First-principles data

crystal  symmetry  case  functional  remark  result  measured
InAuCuBi  P3m1, trigonal  point defect In_Bi^{0}, supercell of 36 atoms  DFT (r2SCAN)  -  electronic DOS in a window of about ±0.4 eV centered on the Fermi energy 0.351 states/eV per atom  -
Ti5Ta2Nb  Fmm2  neutral Ti vacancy (site 1 of 3), 32-atom cell, from the pure elements  DFT (r2SCAN)  -  formation energy 2.37 eV  -
UAu2Sn  R-3m, rhombohedral  point defect Cu_Au, 1-in-16 replacement  DFT (LDA)  -  electronic DOS in a window of about ±0.4 eV centered on the Fermi energy 1.867 states/eV per atom; total magnetic moment per cell 0.079 μB; maximum site-projected spin moment 1.919 μB  -
AgTeO3  C2/m, monoclinic  -  r²SCAN+D3(BJ)  -  volume per atom 15.0 Å^3/atom  -
Y5ScN6  C2/m, monoclinic  -  DFT (r2SCAN)  -  cell length a 5.924 angstrom; cell length b 10.26 angstrom; c 5.920 angstrom  -
As2SSe2  R-3m, rhombohedral  two-dimensional (2D) nanosheet, 3-layer slab  TM  -  calculated band gap 0.65 eV  bulk As2SSe2 (amorphous): optical gap 1.62 eV (298 K, glass; edge at 15% transmission, 0.178 cm thick (absorption about 8 cm-1), optical transmission)
TiAl2  P63/mmc  Mn substituting for Ti, 1 in 12  hybrid DFT (HSE06)  doubtful: the cells may be in different spin or electronic states, so their differences needn't come from the stated change  substitution energy 1.06 eV  -
Sc2Ir  Fd-3m, cubic  point defect Ti_Sc (6-fold site), 1-in-16 replacement  TM  -  electronic DOS in a window of about ±0.4 eV centered on the Fermi energy 0.829 states/eV per atom  -
AsNbO4  P-1, triclinic  -  rVV10  doubtful  hole effective mass m_h* harmonically averaged over directions 1.772 mₑ  -
PtAuGa2  P-3m1, trigonal  -  DFT-PBEsol  -  electronic DOS in a window of about ±0.4 eV centered on the Fermi energy 0.350 states/eV per atom  -
LaY3Ni14  R3m, rhombohedral  -  MACE-MPA-0 (machine-learned potential)  -  G_H 54.52 GPa; Hill-averaged Young's modulus 143.0 GPa; maximum zone-centre vibrational frequency of the computational cell 290.3 cm⁻¹; ΔH_mix relative to Y2Ni7 (R-3m) and La2Ni7 (R-3m) 8.278 meV per atom; Poisson's ratio (Voigt–Reuss–Hill average) 0.312; polycrystalline longitudinal elastic wave velocity v_l 5.045 km/s  -
RhPt2  I4_1/amd, tetragonal  (001)-oriented surface, 17.4 Å thick film  hybrid DFT (HSE06)  -  calculated band gap 0.00 eV  -